Simulation summary

[HSE06 on r2SCAN geometries] amorphous indium-zinc oxide (5:1 In:Zn), In atom (bonded to 5 O; to 6 O without the defect; 2.44 Å from the defect) at an O vacancy (charge +2; the missing O was bonded to 3 In; nearest metals In at 2.2 Å, In at 2.4 Å, In at 2.7 Å, Zn at 2.9 Å and In at 3.4 Å) (remark: such values missed their lab check, which had only other elements; a learned potential made the glass): quadrupole coupling C_Q of ¹¹⁵In = -317 MHz
[r2SCAN] amorphous indium gallium zinc oxide with an atomic ratio of In:Ga:Zn = 5:1:3, In atom (bonded to 6 O at 2.18 to 2.36 Å), defect-free, quenched sample 6 (remark: such values missed their lab check, which had only other elements; a learned potential made the glass): quadrupole coupling C_Q of ¹¹⁵In = -171 MHz, field-gradient asymmetry η = 0.86
[LAK on r2SCAN geometries] amorphous indium gallium zinc oxide with an atomic ratio of In:Ga:Zn = 5:1:6, In atom (neighbours O at 2.08, 2.08, 2.09 and 2.41 Å; H at 1.71 Å; nearest metal Zn at 2.84 Å; 1.71 Å from the defect) at an O vacancy with one H 3.3 Å away (charge -1; as H on metal; the missing O was bonded to 2 In and 2 Zn; the metals nearest to the vacant site are In at 1.6 Å, Zn at 1.8 Å, Zn at 2.0 Å, Zn at 2.3 Å and Zn at 3.6 Å) (remark: such values missed their lab check, which had only other elements; a learned potential made the glass; it may ionize in a larger cell; metals trap two of the electrons, and in HSE06 such forms are almost never as stable as charge +1; the sign means little, as η is near 1): quadrupole coupling C_Q of ¹¹⁵In = -243 MHz, field-gradient asymmetry η = 0.93
[LAK on r2SCAN geometries] amorphous In-Ga oxide (In:Ga = 1:2), In atom (neighbours O at 2.02, 2.07, 2.28, 2.28, 2.32 and 2.56 Å; nearest metal In at 3.07 Å; 3.96 Å from the defect) at an O vacancy (charge +2; the missing O was bonded to 1 In and 3 Ga; nearest metals Ga at 1.8 Å, Ga at 2.3 Å, In at 2.8 Å, Ga at 3.2 Å and Ga at 3.5 Å) (remark: such values missed their lab check, which had only other elements; a learned potential made the glass): quadrupole coupling C_Q of ¹¹⁵In = -412 MHz, field-gradient asymmetry η = 0.20
[HSE06 on r2SCAN geometries] amorphous In-Zn oxide (In:Zn = 1:1), In atom (bonded to 6 O; 3.60 Å from the defect) at an O vacancy (charge +2; the missing O was bonded to 2 In and 2 Zn; nearest metals In at 2.2 Å, Zn at 2.3 Å, Zn at 2.5 Å, In at 2.7 Å and Zn at 2.9 Å) (remark: such values missed their lab check, which had only other elements; a learned potential made the glass; includes a lasting rearrangement of the glass): quadrupole coupling C_Q of ¹¹⁵In = -198 MHz
[HSE06 on r2SCAN geometries] amorphous indium-gallium oxide (1:1 In:Ga), In atom (bonded to 5 O at 2.11 to 2.21 Å), defect-free, quenched sample 8 (remark: such values missed their lab check, which had only other elements; a learned potential made the glass): quadrupole coupling C_Q of ¹¹⁵In = 126 MHz
[LAK on r2SCAN geometries] amorphous In-Ga-Zn oxide (In:Ga:Zn = 3:1:1), In atom (bonded to 6 O; 3.51 Å from the defect) at an O vacancy (charge 0; the missing O was bonded to 3 In and 1 Zn; nearest metals In at 2.0 Å, In at 2.1 Å, Zn at 2.5 Å, In at 2.7 Å and Zn at 2.9 Å) (remark: such values missed their lab check, which had only other elements; a learned potential made the glass; it may ionize in a larger cell): quadrupole coupling C_Q of ¹¹⁵In = -117 MHz
[r2SCAN] amorphous indium gallium zinc oxide with an atomic ratio of In:Ga:Zn = 4:1:1, In atom (bonded to 6 O at 2.11 to 2.47 Å), defect-free, quenched sample 7 (remark: such values missed their lab check, which had only other elements; a learned potential made the glass): quadrupole coupling C_Q of ¹¹⁵In = 170 MHz, field-gradient asymmetry η = 0.77
[r2SCAN] amorphous indium-gallium oxide (3:1 In:Ga), In atom (bonded to 5 O at 2.09 to 2.20 Å), defect-free, quenched sample 8 (remark: such values missed their lab check, which had only other elements; a learned potential made the glass): quadrupole coupling C_Q of ¹¹⁵In = -164 MHz, field-gradient asymmetry η = 0.73
[LAK on r2SCAN geometries] amorphous indium gallium zinc oxide with an atomic ratio of In:Ga:Zn = 2:1:1, In atom (neighbours O at 2.13, 2.19, 2.20, 2.23 and 2.25 Å; H at 1.79 Å; nearest metal In at 2.93 Å; 1.79 Å from the defect) at an O vacancy holding two H (charge 0; as two H on metals; the missing O was bonded to 1 In, 2 Ga and 1 Zn; nearest metals Ga at 1.7 Å, Zn at 1.8 Å, In at 2.2 Å, Ga at 3.1 Å and In at 3.7 Å) (remark: such values missed their lab check, which had only other elements; a learned potential made the glass): quadrupole coupling C_Q of ¹¹⁵In = 211 MHz, field-gradient asymmetry η = 0.57
[HSE06 on r2SCAN geometries] amorphous indium-zinc oxide (2:1 In:Zn), In atom (bonded to 5 O; 3.36 Å from the defect) at interstitial H (charge +1; as a hydroxyl; nearest metals In at 2.6 Å, In at 2.6 Å, In at 2.9 Å, In at 3.4 Å and In at 3.5 Å) (remark: such values missed their lab check, which had only other elements; a learned potential made the glass; the sign means little, as η is near 1): quadrupole coupling C_Q of ¹¹⁵In = -149 MHz
[r2SCAN] amorphous indium-gallium oxide (2:1 In:Ga), In atom (bonded to 7 O at 2.07 to 2.47 Å), defect-free, quenched sample 8 (remark: such values missed their lab check, which had only other elements; a learned potential made the glass; the sign means little, as η is near 1): quadrupole coupling C_Q of ¹¹⁵In = -248 MHz, field-gradient asymmetry η = 0.91
[HSE06 on r2SCAN geometries] amorphous indium gallium zinc oxide with an atomic ratio of In:Ga:Zn = 10:1:1, In atom (bonded to 6 O; 2.82 Å from the defect) at interstitial H (charge -1; as a hydroxyl; nearest metals In at 2.6 Å, In at 2.6 Å, In at 2.8 Å, In at 2.9 Å and Zn at 2.9 Å) (remark: such values missed their lab check, which had only other elements; a learned potential made the glass; metals trap two of the electrons, and in HSE06 such forms are almost never as stable as charge +1; includes a lasting rearrangement of the glass; the sign means little, as η is near 1): quadrupole coupling C_Q of ¹¹⁵In = -119 MHz
[LAK on r2SCAN geometries] amorphous indium gallium zinc oxide with an atomic ratio of In:Ga:Zn = 2:3:1, In atom (bonded to 6 O; 3.92 Å from the defect) at an O vacancy holding one H (charge -1; as H on metal; the missing O was bonded to 1 In, 1 Ga and 2 Zn; nearest metals Zn at 1.8 Å, Zn at 1.9 Å, Ga at 2.1 Å, In at 2.4 Å and In at 3.4 Å) (remark: such values missed their lab check, which had only other elements; a learned potential made the glass; metals trap two of the electrons, and in HSE06 such forms are almost never as stable as charge +1; the sign means little, as η is near 1): quadrupole coupling C_Q of ¹¹⁵In = -282 MHz
[r2SCAN] amorphous In₂O₃ (a-In₂O₃), In atom (bonded to 5 O; to 6 O without the defect; 2.34 Å from the defect) at an O vacancy (charge +2; the missing O was bonded to 4 In; nearest metals In at 2.3 Å, In at 2.5 Å, In at 2.5 Å, In at 2.7 Å and In at 3.7 Å) (remark: such values missed their lab check, which had only other elements; a learned potential made the glass): quadrupole coupling C_Q of ¹¹⁵In = -149 MHz, field-gradient asymmetry η = 0.35
[HSE06 on r2SCAN geometries] amorphous indium-zinc oxide (1:2 In:Zn), In atom (bonded to 6 O; 2.53 Å from the defect) at interstitial H (charge +1; as a hydroxyl; nearest metals Zn at 2.3 Å, In at 2.5 Å, In at 2.6 Å, In at 2.8 Å and In at 2.9 Å) (remark: such values missed their lab check, which had only other elements; a learned potential made the glass): quadrupole coupling C_Q of ¹¹⁵In = -211 MHz
[r2SCAN] amorphous indium gallium zinc oxide with an atomic ratio of In:Ga:Zn = 3:2:1, In atom (bonded to 5 O at 2.04 to 2.27 Å), defect-free, quenched sample 7 (remark: such values missed their lab check, which had only other elements; a learned potential made the glass): quadrupole coupling C_Q of ¹¹⁵In = -250 MHz, field-gradient asymmetry η = 0.47
[HSE06 on r2SCAN geometries] amorphous In-Zn oxide (In:Zn = 1:3), In atom (bonded to 4 O at 2.02 to 2.13 Å), defect-free, quenched sample 6 (remark: such values missed their lab check, which had only other elements; a learned potential made the glass): quadrupole coupling C_Q of ¹¹⁵In = 303 MHz
[LAK on r2SCAN geometries] amorphous indium-zinc oxide (1:5 In:Zn), In atom (bonded to 6 O; 3.64 Å from the defect) at an O vacancy holding one H (charge -1; as H on metal; the missing O was bonded to 4 Zn; nearest metals Zn at 1.9 Å, Zn at 1.9 Å, Zn at 2.0 Å, Zn at 2.5 Å and In at 3.0 Å) (remark: such values missed their lab check, which had only other elements; a learned potential made the glass; it may ionize in a larger cell; metals trap two of the electrons, and in HSE06 such forms are almost never as stable as charge +1; the sign means little, as η is near 1): quadrupole coupling C_Q of ¹¹⁵In = -188 MHz
[LAK on r2SCAN geometries] low-density amorphous InGaZnO₄ (5.53 g/cm³), In atom (with a share of the trapped electrons; neighbours O at 2.12, 2.18, 2.25 and 2.41 Å; nearest metal In at 2.84 Å; 1.97 Å from the defect) at an O vacancy with one H 2.5 Å away (charge -1; as H on metal; the missing O was bonded to 4 In; the metals nearest to the vacant site are In at 1.9 Å, In at 2.0 Å, In at 2.5 Å, In at 2.7 Å and Ga at 3.6 Å) (remark: such values missed their lab check, which had only other elements; a learned potential made the glass; metals trap two of the electrons, and in HSE06 such forms are almost never as stable as charge +1; includes a lasting rearrangement of the glass): quadrupole coupling C_Q of ¹¹⁵In = -273 MHz, field-gradient asymmetry η = 0.84